cubic Mg<sub>3</sub>CdTe<sub>4</sub> (No. 215), substitutional vanadium on the magnesium site, ordered alloy
functional: r2SCAN+rVV10 with HSE06 band edges
remark: this method missed its lab check
maximum stable charge state: 1 e
lowest thermodynamically stable charge state: 0.00 e

cubic Al<sub>8</sub>SbAs<sub>7</sub> (No. 216), Mg<sub>Al</sub> center, ordered alloy, 16e, local environment 3As+1Sb, average bond 2.49 Å
functional: HSE06
remark: a further charge may be stable; not checked against measurements
maximum stable charge state: 0.00 e
lowest thermodynamically stable charge state: -1 e